Computed values

a regular Zn-O bond near the interface of amorphous Al2O3 on amorphous InGaZn4O7, 0.2 Å into the amorphous Al2O3 from interface 1, total charge 0, reaction: among the atoms of Zn-O + HF, a step that breaks Zn-O, O-H, O-Al, Al-O, Al-O, Al-O, Al-O and F-H and forms Ga-O, O-Al, O-Al, O-Al, Al-O, Al-F, Al-O, Al-O, Al-O, Al-F, Al-O and O-H; RPBE (remark: one path at one site in one model; an end point may not be fully relaxed; the path dips below its start; not checked against measurements); E_IS relative to neutral site + HF(g): 1.17 eV
hexagonal Li2Pd (space group #191); DFT (PBEsol) (remark: not checked against measurements; the lattice has imaginary phonons at 295 K in one or more functionals); total Fermi surface area, summed over both spins: 24.2 Å⁻²; v_F (Fermi-surface average): 8.98 ×10⁵ m/s; density of states at the Fermi level: 0.240 states/(eV atom)
cubic cobalt monosilicide (space group #198), randomly located hydrogen interstitial defects (H_i), 3.1 for every 100 atomic sites of the perfect crystal; DFT (PBEsol); minimum H–H nearest-neighbor distance: 2.86 Å; minimum interatomic distance r_min for H-Co pairs: 1.64 Å; minimum interatomic distance r_min for H-Si pairs: 2.04 Å; minimum Co–Co nearest-neighbor distance: 2.68 Å; minimum interatomic distance r_min for Co-Si pairs: 2.27 Å; minimum Si–Si nearest-neighbor distance: 2.60 Å
adsorbed AlBr(N(CH3)2)2 on the aluminum-terminated (110) surface of Al3Ta; rev-vdW-DF2 (remark: this method missed its lab check); adsorbate binding energy (negative = attractive): -3.15 eV; E_f [Al(s)/HBr(g)/CH4(g)/NH3(g)/H2(g) references]: -0.96 eV